First-principles data

DFT-r2SCAN gives a C atom occupying an O lattice site (C_O) in polar orthorhombic hafnium oxide in Pca21 (4a site, nearest neighbours 4 Hf + 3 O, d_avg = 2.33 Å) (remark: this charge state isn't settled) a local moment on the C atom (charge +3, in its PAW sphere) of 0.36 μB, a local moment on the C atom (charge +1, in its PAW sphere) of 0.36 μB and a local moment on the C atom (charge -1, in its PAW sphere) of 0.36 μB.